With optB88-vdW, we obtain for CuSbSe2 (R3m) a density of states within about 0.2 eV of the Fermi level of 0.454 states/eV per atom and a mean Fermi velocity of 3.754 10⁵ m/s.
With PW91, we obtain for CoZnO$_2$ (R-3m, rhombohedral) (started as C2/m) a density of states within about 0.2 eV of the Fermi level of 0.722 states/eV per atom, a mean Fermi velocity of 1.220 10⁵ m/s, a spin polarisation near the Fermi level of -99.86 % and a largest spin moment on one atom of 2.548 μB.
Calculations on Ni$_3$Cd$_3$Se$_4$ (Pm, monoclinic) with r²SCAN yield a density of states within about 0.2 eV of the Fermi level of 0.460 states/eV per atom.
With PBE+D3(BJ), we obtain for In$_3$AlNSb$_3$ (Pmm2, orthorhombic) a density of states within about 0.2 eV of the Fermi level of 0.204 states/eV per atom.
With PBE, we obtain for ordered Ta$_{0.5}$Nb$_{0.5}$As$_{0.5}$P$_{0.5}$ (Imm2, orthorhombic) (+2% biaxial strain in the (001) plane, other dimensions held) a density of states within about 0.2 eV of the Fermi level of 0.184 states/eV per atom, an energy relative to the unstrained cell of 17.73 meV/atom and a mean in-plane stress, positive in tension of 8.294 GPa.
With PBEsol, we obtain for NbMo$_2$ (Fmmm, orthorhombic) a density of states within about 0.2 eV of the Fermi level of 0.526 states/eV per atom and a mean Fermi velocity of 8.007 10⁵ m/s.
Calculations on Ta$_2$WS$_6$ (Cm, monoclinic) (+1.5% biaxial strain in the (001) plane) with PBE+D3(BJ) yield a density of states within about 0.2 eV of the Fermi level of 0.541 states/eV per atom, an energy relative to the unstrained cell of 6.440 meV/atom and a mean in-plane stress, positive in tension of 3.902 GPa.
With r²SCAN+D3(BJ), we obtain for PtPdTe$_2$S$_2$ (Pm, monoclinic) (-1.6% biaxial strain in the (001) plane) a density of states within about 0.2 eV of the Fermi level of 0.127 states/eV per atom, an energy relative to the unstrained cell of 0.581 meV/atom and a mean in-plane stress, positive in tension of -0.779 GPa.
With RPBE, we obtain for Ca$_3$Pt$_3$CdPb (R-3m, rhombohedral) a density of states within about 0.2 eV of the Fermi level of 0.428 states/eV per atom.
Calculations on L12 NbRh$_3$ with PBE yield a density of states within about 0.2 eV of the Fermi level of 0.551 states/eV per atom and a mean Fermi velocity of 5.312 10⁵ m/s.
With r²SCAN, we obtain for MnFeGe (P6$_3$/mmc, hexagonal) a density of states within about 0.2 eV of the Fermi level of 1.153 states/eV per atom, a spin polarisation near the Fermi level of -53.77 % and a largest spin moment on one atom of 2.923 μB.
With PBEsol, we obtain for ScH$_2$ (Fm-3m, cubic) (on the lattice of LuH2) a density of states within about 0.2 eV of the Fermi level of 0.273 states/eV per atom and a mean Fermi velocity of 5.053 10⁵ m/s.